Simulation summary

- amorphous InGaZnO4 (cooled at 270 K/ps), O atom (bonded to 2 In and 2 Zn; 3.83 Å from the defect) at an O vacancy (charge 0; the missing O was bonded to 1 In, 1 Ga and 1 Zn; nearest metals Ga at 1.6 Å, In at 2.4 Å, Zn at 2.5 Å, Zn at 2.8 Å and In at 3.0 Å): DFT-r2SCAN (remark: not checked against measurements; a learned potential made the glass; it may ionize in a larger cell; with the core hole its sign may differ) initial-state O 1s binding-energy shift (relative to its element's mean in the defect-free film) 0.14 eV, initial-state O 1s binding-energy shift (relative to the same atom without the defect) 0.06 eV